DFT results

CoNi$_4$Be$_5$ (space group R$\bar{3}$m, no. 166), slab: large by RPBE => DFT (RPBE) adsorption energy for H* -0.70 eV
(001)-oriented HfGeAs surface (space group P4/nmm, no. 129), slab: large by RPBE => DFT (RPBE) adsorption energy for H* -0.22 eV, DFT-RPBE OH adsorption energy 0.32 eV, E$_{ads}$(H) − E$_{ads}$(OH) (RPBE) -0.55 eV
(010)-oriented MnAu$_3$Sn$_4$ surface (space group Cmce, no. 64) by RPBE => DFT (RPBE) adsorption energy for H* 0.23 eV, DFT-RPBE CO adsorption energy -0.86 eV, E$_{ads}$(H) − E$_{ads}$(CO) (RPBE) 1.09 eV
(0001)-oriented Ir$_3$Sn$_2$Bi$_2$ surface (space group P$\bar{3}$m1, no. 164), slab: large by RPBE => DFT (RPBE) adsorption energy for H* 0.05 eV, DFT (RPBE) adsorption energy for O* 1.59 eV, RPBE adsorption energy difference E$_{ads}$(H) − E$_{ads}$(O) -1.54 eV
(210)-oriented TiNiGe surface (space group Pnma, no. 62), slab: large by RPBE => DFT (RPBE) adsorption energy for H* -0.72 eV, DFT (RPBE) adsorption energy for N* -0.64 eV, RPBE adsorption energy difference E$_{ads}$(H) − E$_{ads}$(N) -0.08 eV
(100)-oriented Ni$_2$Cu$_2$Zn$_3$Sn surface (space group P$\bar{4}$m2, no. 115) by RPBE => DFT (RPBE) adsorption energy for H* -0.21 eV
PtHg (space group P4/mmm), slab: large by RPBE => DFT (RPBE) adsorption energy for H* -0.06 eV
Fe5Si3 (space group P63/mcm), (0001) surface, slab: large by RPBE => DFT (RPBE) adsorption energy for H* -0.48 eV
(001)-oriented Nb$_2$B$_3$Sb surface (space group Imma, no. 74), slab: large by RPBE => DFT (RPBE) adsorption energy for H* 0.45 eV
(110)-oriented Ni$_4$GaAl$_3$ surface (space group Im$\bar{3}$m, no. 229) by RPBE => DFT (RPBE) adsorption energy for H* -0.19 eV, DFT-RPBE CH$_3$ adsorption energy 1.10 eV, E$_{ads}$(H) − E$_{ads}$(CH$_3$) (RPBE) -1.29 eV
(001)-oriented Mn$_5$SiB$_2$ surface (space group I4/mcm, no. 140), slab: large by RPBE => DFT (RPBE) adsorption energy for H* -0.42 eV, DFT (RPBE) adsorption energy for N* -1.47 eV, RPBE adsorption energy difference E$_{ads}$(H) − E$_{ads}$(N) 1.05 eV
(111)-oriented RuH surface (space group Fm$\bar{3}$m, no. 225) by RPBE => DFT (RPBE) adsorption energy for H* -0.46 eV
L12 Ni3Ge (space group Pm-3m), (111) surface, slab: large by RPBE => DFT (RPBE) adsorption energy for H* -0.78 eV, DFT (RPBE) adsorption energy for S* -1.52 eV, RPBE adsorption energy difference E$_{ads}$(H) − E$_{ads}$(S) 0.73 eV
(111)-oriented ThPd$_6$Sn surface (space group Fm$\bar{3}$m, no. 225) by RPBE => DFT (RPBE) adsorption energy for H* -0.35 eV
Ni6AuGe2 (space group P-3m1), (0001) surface, slab: large by RPBE => DFT (RPBE) adsorption energy for H* -0.79 eV, DFT (RPBE) adsorption energy for Cl* -1.17 eV, RPBE adsorption energy difference E$_{ads}$(H) − E$_{ads}$(Cl) 0.37 eV
(100)-oriented AgReTe$_4$ surface (space group P2$_1$/c, no. 14), slab: large by RPBE => DFT (RPBE) adsorption energy for H* 0.31 eV, DFT (RPBE) adsorption energy for Cl* -0.19 eV, RPBE adsorption energy difference E$_{ads}$(H) − E$_{ads}$(Cl) 0.50 eV
HoNi4As2 (space group P42/mnm, #136), (221) facet by RPBE => DFT (RPBE) adsorption energy for H* -0.57 eV, DFT-RPBE CH$_3$ adsorption energy 0.69 eV, E$_{ads}$(H) − E$_{ads}$(CH$_3$) (RPBE) -1.25 eV
MgCr3N4 (space group Pm-3m), (100) surface, slab: large by RPBE => DFT (RPBE) adsorption energy for H* -0.49 eV, DFT (RPBE) adsorption energy for Cl* -0.50 eV, RPBE adsorption energy difference E$_{ads}$(H) − E$_{ads}$(Cl) 0.01 eV
(100)-oriented Co$_2$GaGe surface (space group P2$_1$, no. 4) by RPBE => DFT (RPBE) adsorption energy for H* -0.04 eV
(211)-oriented HfNiH$_3$ surface (space group Pnma, no. 62) by RPBE => DFT (RPBE) adsorption energy for H* -0.12 eV
(0001)-oriented TaRh$_6$In$_5$ surface (space group R3m, no. 160) by RPBE => DFT (RPBE) adsorption energy for H* -0.17 eV, DFT (RPBE) adsorption energy for S* -0.57 eV, RPBE adsorption energy difference E$_{ads}$(H) − E$_{ads}$(S) 0.40 eV
umangite (Cu$_3$Se$_2$), (001) facet, slab: large by RPBE => DFT (RPBE) adsorption energy for H* 0.43 eV, DFT-RPBE CO adsorption energy -0.57 eV, E$_{ads}$(H) − E$_{ads}$(CO) (RPBE) 1.00 eV
(011)-oriented orthorhombic NiGe surface, slab: large by RPBE => DFT (RPBE) adsorption energy for H* 0.01 eV, DFT (RPBE) adsorption energy for S* -0.60 eV, RPBE adsorption energy difference E$_{ads}$(H) − E$_{ads}$(S) 0.60 eV
IrPt$_3$Ge$_4$ (space group P2$_1$/m, no. 11), slab: large by RPBE => DFT (RPBE) adsorption energy for H* -0.07 eV